When tetragonal ordered CdTe₀.₅Se₀.₅ (P4/mmm) is calculated with DFT (PBE) (remark: doubtful: it includes the strain energy of another functional's geometry), the energy relative to the composition-weighted average of CdTe and CdSe in their Fm3̄m forms is 34.50 meV atom⁻¹.